According to r²SCAN, orthorhombic SiTa<sub>2</sub>Zn (space group Pmmm) has a density of states within about 0.4 eV of the Fermi level of 0.403 states/eV per atom.
At the WC level, Si at the Ga position (Si<sub>Ga</sub>) in trigonal GaIn<sub>2</sub>Te<sub>3</sub> (space group P-3m1) (1 in 4) shows a density of states within about 0.4 eV of the Fermi level of 0.452 states/eV per atom.
At the GGA-PBE level, the (11-20) surface plane of gamma-CMo (10.1 Å film) shows a density of states within about 0.2 eV of the Fermi level of 0.435 states/eV per atom.
According to GGA-PBE, monoclinic C<sub>3</sub>Ge<sub>2</sub>Si<sub>5</sub> (space group Cm) has a density of states within about 0.4 eV of the Fermi level of 0.203 states/eV per atom.